First-principles data

clean Ru(0001) surface, TiBr4 adsorbed on a full inhibitor layer of aniline (bound by aniline → C6H6N* + ½ H2; 1.9 per nm²), A = 1.57 nm² per cell / r²SCAN+rVV10 (remark: not checked against measurements) / molecular adsorption energy (negative if bound): -1.58 eV
amorphous SiO₂ surface with an OH density of 4.1 nm⁻², reaction O-H* + Ru(EtCp)(dmpd) → O-Ru(EtCp)* + Hdmpd (Ru(EtCp)(dmpd) = (2,4-dimethylpentadienyl)(ethylcyclopentadienyl)ruthenium) at a full inhibitor layer of (dimethylamino)trimethylsilane (bound by SiMe3(NMe2) + H* → SiC3H9* + C2H7N; 2.8 per nm²), less one molecule per cell,, at a gas pressure of 10 Pa, in a 1.45 nm² simulation cell / transition-state theory on r²SCAN+rVV10 (remark: not checked against measurements; from a constrained structure, not a true saddle; one patch of a glass that a learned potential made; the slab has a lower form; the top may be a constrained point on the way into the layer; with estimated vibrations) / log10 of the net rate per site in s⁻¹, ignoring competing reactions (150 °C): -14.3 / log10 of the net rate per site in s⁻¹, ignoring competing reactions (250 °C): -12.0 / log10 of the net rate per site in s⁻¹, ignoring competing reactions (350 °C): -10.4
clean Cu(111) surface, reaction Ru(PhEt)(Et-chd) → Ru(Et-chd)* + PhEt* (Ru(PhEt)(Et-chd) = (1-ethyl-1,4-cyclohexadiene)(ethylbenzene)ruthenium) at a full inhibitor layer of 3-hexyne (bound by hexyne → C6H9* + ½ H2; 2.7 per nm²), less one molecule per cell,, A = 1.48 nm² per cell / r²SCAN+rVV10 (remark: not checked against measurements; from a constrained structure, not a true saddle; the inhibitors move aside, over an unknown barrier) / transition-state energy (relative to the separated reactants): -0.12 eV / activation barrier (from the adsorbed state): 0.98 eV / shift of the transition-state energy by the inhibitor (inhibited less uninhibited surface, each at its best site): 0.33 eV
clean W(110) surface, reaction Hf(NMe2)4 → C8H23HfN4* + H* (by C-H scission; Hf(NMe2)4 = tetrakis(dimethylamido)hafnium) at a full inhibitor layer of pentanenitrile (bound by BuCN → C5H8N* + ½ H2; 2.7 per nm²), less one molecule per cell,, at a gas pressure of 10 Pa, in a 1.48 nm² simulation cell / transition-state theory on optB88-vdW//r²SCAN+rVV10 (remark: not checked against measurements; an unconfirmed saddle; its electronic state is in doubt; with estimated vibrations) / Arrhenius activation energy of the reaction from the adsorbed state (250 °C): 0.47 eV / log10 of the rate constant of the reaction from the adsorbed state in s⁻¹ (250 °C): 4.0
(110) face of silicon in which every outermost atom carries one hydrogen atom, reaction Si3H8 → SiH2(SiH3)* + SiH3* (opening one of the surface's Si-Si bonds), A = 1.25 nm² per cell / optB88-vdW//r²SCAN+rVV10 (remark: r2SCAN+rVV10 missed its lab check on barriers) / activation barrier (from the adsorbed state): 2.97 eV / transition-state energy (relative to the separated reactants): 2.48 eV
clean TiN(100), bis(cyclopentadienyl)nickel adsorbed on a full inhibitor layer of butanethiol (bound by BuSH → C4H9S* + ½ H2; 5.6 per nm²), less one molecule per cell,, A = 1.78 nm² per cell / transition-state theory on r²SCAN+rVV10 (remark: not checked against measurements; the reference layer relaxed to a lower form; with estimated vibrations) / log10 of the rate constant of molecular desorption in s⁻¹ (150 °C): 12.2
a-Si₃N₄ with an areal density of 4.3 per nm² for NH₂ and 4.3 per nm² for NH, reaction N-H* + MoCl5 → N-MoCl4* + HCl at a full inhibitor layer of phenol (bound by phenol → C6H5O* + H*; 1.7 per nm²), less one molecule per cell,, A = 1.16 nm² per cell / optB88-vdW//r²SCAN+rVV10 (remark: not checked against measurements; its edge-sharing tetrahedra may be unusually reactive; its electronic state is in doubt; one patch of a glass that a learned potential made; the slab has a lower form) / activation barrier (from the adsorbed state): 0.64 eV
clean Mo(110) surface, reaction [C4H9S]* + ZnEt2 → Et* + [C4H9S]ZnEt (ZnEt2 = diethylzinc) at a full inhibitor layer of butanethiol (bound by BuSH → C4H9S* + ½ H2; 5.9 per nm²), A = 1.54 nm² per cell / optB88-vdW//r²SCAN+rVV10 (remark: not checked against measurements) / reaction energy (from the separated reactants to the separated products): 3.00 eV
amorphous HfO₂ surface with an OH density of 6.7 nm⁻², MoOCl4 adsorbed, A = 1.19 nm² per cell / transition-state theory on rev-vdW-DF2//r²SCAN+rVV10 (remark: not checked against measurements; includes a rearrangement of the surface; one patch of a glass that a learned potential made) / Arrhenius activation energy of molecular desorption (250 °C): 1.68 eV / log10 of the rate constant of molecular desorption in s⁻¹ (150 °C): -2.2 / log10 of the rate constant of molecular desorption in s⁻¹ (250 °C): 1.6 / log10 of the rate constant of molecular desorption in s⁻¹ (350 °C): 4.2 / log10 of the rate constant of molecular desorption in s⁻¹ (450 °C): 6.1
hydroxylated wz-ZnO(0001) slab with a bridging OH surface density of 5.6 nm⁻², reaction Ru(dmbd)(CO)3 → Ru(dmbd)(CO)2* + CO (Ru(dmbd)(CO)3 = tricarbonyl(2,3-dimethylbutadiene)ruthenium), A = 1.08 nm² per cell / r²SCAN+rVV10 (remark: this method missed its lab check on barriers; the polar slab has an unscreened field) / transition-state energy (relative to the separated reactants): 0.48 eV
amorphous WO₃ surface bearing 4.1 OH groups per square nanometer, a model of the native oxide on W metal, H2 adsorbed on a full inhibitor layer of trimethoxy(propyl)silane (bound by Si(nPr)(OMe)3 + H* → SiC5H13O2* + CH4O; 2.0 per nm²), A = 1.46 nm² per cell / ωB97M-V//r²SCAN+rVV10 (remark: r2SCAN+rVV10 missed its lab check on layers' densities and losses; one patch of a glass that a learned potential made) / molecular adsorption energy (negative if bound): -0.08 eV
amorphous Al2O3 with 7.2 OH per nm², reaction O-[C5H10F3Si]* + MoO2Cl2 → O-MoOCl2(O[C5H10F3Si])* at a full inhibitor layer of (dimethylamino)dimethyl(3,3,3-trifluoropropyl)silane (bound by SiMe2(C2H4CF3)(NMe2) + H* → SiC5H10F3* + C2H7N; 1.8 per nm²), 1.11 nm² cell, gas at 10 Pa / transition-state theory on r²SCAN+rVV10 (remark: not checked against measurements; one patch of a glass that a learned potential made; the slab has a lower form; with estimated vibrations) / log10 of the prefactor of the reaction from the adsorbed state in s⁻¹ (400 °C): 10.5 / log10 of the rate constant of the reaction from the adsorbed state in s⁻¹ (400 °C): 3.6
wz-CoO(0001) with 5.7 bridging OH nm⁻², as a model of the native oxide on cobalt, reaction O-H* + MoO2Cl2 → O-MoO2Cl* + HCl at a full inhibitor layer of 3-hexyne (bound by hexyne + H* → C6H11*; 2.8 per nm²), less one molecule per cell,, at a gas pressure of 10 Pa, in a 1.40 nm² simulation cell / transition-state theory on HSE06-D3(BJ)//r²SCAN+rVV10 (remark: not checked against measurements; with estimated vibrations) / Arrhenius activation energy of the reaction from the adsorbed state (400 °C): 0.79 eV / log10 of the rate constant of the reaction from the adsorbed state in s⁻¹ (400 °C): 6.5 / log10 of the reaction probability per collision (400 °C): 0.0
θ-TaN(0001) with a complete NH layer occupying the sites of the next N layer, aniline adsorbed, A = 0.89 nm² per cell / r²SCAN+rVV10 (remark: a structure isn't fully relaxed) / shortest distance from the molecule's C to the surface's H: 2.62 Å / net Bader charge of the adsorbed molecule: 0.01 e
Ru(0001) surface covered by disordered RuO₂ with 3.8 OH/nm² (Ru native-oxide model), reaction RuCpEt(CO)2 → Ru(C5H5)(CO)2* + Et* (RuCpEt(CO)2 = dicarbonyl(cyclopentadienyl)(ethyl)ruthenium), A = 1.57 nm² per cell / r²SCAN+rVV10 (remark: one patch of a glass that a learned potential made) / Bader charge of the reacting C atom at the transition state: -0.30 e